Computed values

Compound & Symmetry & Case & Functional & Result \\
\hline
Ca4TiAs4 & C2/c & - & r2SCAN & calculated band gap 0.24 eV \\
O6 Ru2 Ti1 & P4$_{2}$/mnm & - & r²SCAN+U & bulk modulus 257 GPa \\
Ge1 S5 Sc2 & Imm2 & - & r²SCAN+rVV10 & volume 21.4 Å³/atom \\
K2Na7Sb3 & P63/mmc & (0001) surface & r2SCAN & ionization potential 1.84 eV \\
Cd5 K1 Ti1 & P4/nmm & - & r2SCAN & density 6.24 g/cm³; energy above competing phases 98 meV/atom; cohesive energy 1.57 eV/atom; states at Fermi level 0.59 per eV per atom \\
N6 Nb1 Si2 Ta1 & P2$_{1}$/c & - & r2SCAN & formation energy -1.12 eV/atom \\
Cu2 Ge2 Te3 & P1 & - & r²SCAN+rVV10 & density 6.01 g/cm³; energy above competing phases 29 meV/atom; cohesive energy 3.48 eV/atom \\
FeB3 & P21/m & - & PBEsol & bulk modulus 295 GPa \\